| formula | symmetry | system | functional | remark | result |
|---|---|---|---|---|---|
| OH-terminated amorphous HfO2 (6.7 OH nm⁻²) | - | band of the O-H stretch of OH bonded to Hf (one mode per cell) at the reacting site before the step O-H* + MoO2Cl2 → O-MoO2Cl* + HCl, cell area 1.2 nm² | rev-vdW-DF2 | such values missed their lab check in r2SCAN+rVV10; one small patch, and a learned potential made the glass | harmonic wavenumber 3722 cm-1 |
| hafnium zirconate | Pc | W-La pair (WHf–LaHf), polar orthorhombic phase, Hf and Zr in alternate (001) planes, charge -1, spin 1, about C1 symmetry, nucleus: La with 8 O at 2.23 to 2.92 Å, part of the defect, 3.68 Å from the atom with the most spin | DFT-HSE06 | hardly checked against measurements for such a metal; the isotropic part lacks core polarization | principal ¹³⁹La hyperfine value (smallest in size) 0.18 MHz; principal ¹³⁹La hyperfine value (middle in size) 1.06 MHz; principal ¹³⁹La hyperfine value (largest in size) 2.42 MHz |
| initially bare GaAs(110), after adsorbing 8.9 O per nm² | - | reaction 1/2 O2(g) → O(surface), 1.35 nm² cell | r2SCAN+rVV10 | this method missed its lab check on metals; a rebuilt layer, which a real surface needn't reach | mean reaction energy (from zero up to this coverage) -2.59 eV; mean reaction energy (from 4.4 per nm² up to this coverage) -2.57 eV |
| OH-terminated amorphous SiO2 (4.1 OH nm⁻²) | - | band of the C-C stretch of CH bonded to two C and Hf (the lower in wavenumber of 2 such; one mode per cell) at the reacting site after the step O-H* + O-Hf(C5H5)(NMe2)2* → (O)2Hf(C5H5)(NMe2)* + HNMe2 (earlier: HfCp(NMe2)3 binds at O-H and loses NMe2 as HNMe2), cell area 1.5 nm² | r2SCAN+rVV10 | one small patch, and a learned potential made the glass; the product may have lower forms | mean length of the stretching bonds 1.416 Å; Cartesian force constant between the bond's two atoms (along the bond) 28.9 eV/Å² |